Crystal, Space group, Method, Energy of formation [eV/atom], expt.
CrTaO4, I41md, PBE+U, -2.86, -
LiSc2CoC4, Immm, r2SCAN, -0.27, -
tetragonal CaFeSn, "P4/nmm, No. 129", r2SCAN, -0.30, -
Cs3TeI, R-3, PBE, -1.20, -
orthorhombic I3SnTl, "Cmcm, No. 63", r2SCAN, -0.63, -
YSnP2, P4/nmm, PBE, -0.77, -
triclinic Br11Cu2Li4Na3, "P-1, No. 2", r2SCAN, -1.33, -
rhombohedral Ba3O4Zn, "R-3c, No. 167", r2SCAN, -2.50, -
orthorhombic Au3Ho, "Pmma, No. 51", PBE, -0.71, -
ε-O5PV, "Cc, No. 9", r2SCAN, -2.43, O5PV (phase not stated): formation enthalpy -1658.5 kJ/mol (298 K)
WNi3, Pmmn, r2SCAN, -0.07, -
orthorhombic AlZr2, "Fddd, No. 70", r2SCAN, -0.34, -